F5 In3 O2 (No. 62), for T = 600 K / r2SCAN / lattice thermal conductivity (k_L) 1.9 W/mK / isotopically pure lattice thermal conductivity 1.9 W/mK / lattice thermal conductivity including grain-boundary scattering (100 nm grains) 1.8 W/mK / lattice thermal diffusivity 0.57 mm²/s / C_V 3.37 MJ/(m³ K) / mode-heat-capacity-weighted average anharmonic linewidth as a percentage of frequency 7.5
magnesium hafnate (MgHfO3) (No. 161), for T = 300 K / r2SCAN / lattice thermal conductivity (k_L) 12 W/mK / isotopically pure lattice thermal conductivity 12 W/mK / lattice thermal conductivity including grain-boundary scattering (100 nm grains) 6.6 W/mK / lattice thermal diffusivity 4.3 mm²/s / C_V 2.78 MJ/(m³ K) / mode-heat-capacity-weighted average anharmonic linewidth as a percentage of frequency 1.3